formula & symmetry & case & method & result \\
\hline
BaAl2Si2O8 & P-3 & - & r2SCAN & average surface energy of the equilibrium crystal shape 0.85 J/m²; fraction of the Wulff shape covered by the predominant {hkl} family 66 %; flatness of the Wulff construction 1.54; elongation of the crystal's equilibrium form 1; sphericity (Wulff construction) 0.83; E$_{form}$ (5 nm NP) -3.161 eV atom⁻¹ \\
B1 potassium fluoride & - & - & r2SCAN & average surface energy of the equilibrium crystal shape 0.23 J/m²; fraction of the Wulff shape covered by the predominant {hkl} family 100 %; flatness of the Wulff construction 1; elongation of the crystal's equilibrium form 1; sphericity (Wulff construction) 0.81; E$_{form}$ (5 nm NP) -2.900 eV atom⁻¹ \\
Hf$_{4}$Sc$_{10}$CsTe$_{24}$ & C2/m & - & r2SCAN+rVV10 & average surface energy of the equilibrium crystal shape 0.28 J/m²; fraction of the Wulff shape covered by the predominant {hkl} family 58 %; flatness of the Wulff construction 3.1; elongation of the crystal's equilibrium form 1.07; sphericity (Wulff construction) 0.70; E$_{form}$ (5 nm NP) -1.161 eV atom⁻¹ \\
HfLaN$_{2}$ & R-3m & - & r2SCAN & average surface energy of the equilibrium crystal shape 1.12 J/m²; fraction of the Wulff shape covered by the predominant {hkl} family 93 %; flatness of the Wulff construction 1; elongation of the crystal's equilibrium form 1.05; sphericity (Wulff construction) 0.83; E$_{form}$ (5 nm NP) -1.632 eV atom⁻¹ \\
Ti4TaTe4 & I4/m & face: (0 0 1) & r2SCAN & average surface energy of the equilibrium crystal shape 0.40 J/m²; fraction of the Wulff shape covered by the predominant {hkl} family 85 %; flatness of the Wulff construction 1; elongation of the crystal's equilibrium form 3.8; sphericity (Wulff construction) 0.72; E$_{form}$ (5 nm NP) -0.651 eV atom⁻¹ \\
Pd$_{3}$CaO$_{7}$ & R-3 & - & r2SCAN+rVV10 & average surface energy of the equilibrium crystal shape 0.93 J/m²; fraction of the Wulff shape covered by the predominant {hkl} family 58 %; flatness of the Wulff construction 3.32; elongation of the crystal's equilibrium form 1; sphericity (Wulff construction) 0.74; E$_{form}$ (5 nm NP) -0.890 eV atom⁻¹ \\
rhombohedral dibismuth tritelluride & R-3m & - & r2SCAN+rVV10 & average surface energy of the equilibrium crystal shape 0.29 J/m²; fraction of the Wulff shape covered by the predominant {hkl} family 51 %; flatness of the Wulff construction 2.68; elongation of the crystal's equilibrium form 1; sphericity (Wulff construction) 0.80; E$_{form}$ (5 nm NP) -0.176 eV atom⁻¹ \\
Nb$_{5}$N$_{6}$ & C2/m & - & r2SCAN & average surface energy of the equilibrium crystal shape 1.32 J/m²; fraction of the Wulff shape covered by the predominant {hkl} family 67 %; flatness of the Wulff construction 1; elongation of the crystal's equilibrium form 1.08; sphericity (Wulff construction) 0.82; E$_{form}$ (5 nm NP) -1.083 eV atom⁻¹ \\
InPtCaLi & F-43m & - & r2SCAN & average surface energy of the equilibrium crystal shape 0.61 J/m²; flatness of the Wulff construction 1; elongation of the crystal's equilibrium form 1; sphericity (Wulff construction) 0.93; E$_{form}$ (5 nm NP) -0.589 eV atom⁻¹ \\
CuLa$_{2}$SiI & P6$_{3}$/mmc & - & r2SCAN & average surface energy of the equilibrium crystal shape 0.67 J/m²; fraction of the Wulff shape covered by the predominant {hkl} family 40 %; flatness of the Wulff construction 1.91; elongation of the crystal's equilibrium form 1; sphericity (Wulff construction) 0.89; E$_{form}$ (5 nm NP) -0.854 eV atom⁻¹ \\
ordered CsTe$_{0.5}$Se$_{1.5}$ & P2$_{1}$3 & - & r2SCAN+rVV10 & average surface energy of the equilibrium crystal shape 0.23 J/m²; fraction of the Wulff shape covered by the predominant {hkl} family 58 %; flatness of the Wulff construction 1; elongation of the crystal's equilibrium form 1; sphericity (Wulff construction) 0.92; E$_{form}$ (5 nm NP) -0.800 eV atom⁻¹ \\
Hf$_{2}$MgGd$_{4}$K$_{2}$O$_{12}$ & C2/c & - & r2SCAN & average surface energy of the equilibrium crystal shape 0.58 J/m²; fraction of the Wulff shape covered by the predominant {hkl} family 66 %; flatness of the Wulff construction 3.69; elongation of the crystal's equilibrium form 1.13; sphericity (Wulff construction) 0.67; E$_{form}$ (5 nm NP) -3.262 eV atom⁻¹ \\
Zr$_{2}$NaNS$_{2}$ & P-3m1 & - & r2SCAN & average surface energy of the equilibrium crystal shape 0.72 J/m²; fraction of the Wulff shape covered by the predominant {hkl} family 87 %; flatness of the Wulff construction 1.07; elongation of the crystal's equilibrium form 1; sphericity (Wulff construction) 0.84; E$_{form}$ (5 nm NP) -1.692 eV atom⁻¹ \\
Y6Ge17 & P-62m & - & r2SCAN & average surface energy of the equilibrium crystal shape 0.56 J/m²; fraction of the Wulff shape covered by the predominant {hkl} family 54 %; flatness of the Wulff construction 2.59; elongation of the crystal's equilibrium form 1; sphericity (Wulff construction) 0.80; E$_{form}$ (5 nm NP) -0.320 eV atom⁻¹ \\
Zr$_{9}$Bi$_{6}$Te$_{16}$ & P-1 & - & r2SCAN+rVV10 & average surface energy of the equilibrium crystal shape 0.33 J/m²; fraction of the Wulff shape covered by the predominant {hkl} family 54 %; flatness of the Wulff construction 2.79; elongation of the crystal's equilibrium form 1.01; sphericity (Wulff construction) 0.74; E$_{form}$ (5 nm NP) -0.725 eV atom⁻¹ \\
MnAlSi & P4/nmm & - & r2SCAN & average surface energy of the equilibrium crystal shape 1.59 J/m²; flatness of the Wulff construction 1; elongation of the crystal's equilibrium form 1.11; sphericity (Wulff construction) 0.94; E$_{form}$ (5 nm NP) -0.100 eV atom⁻¹ \\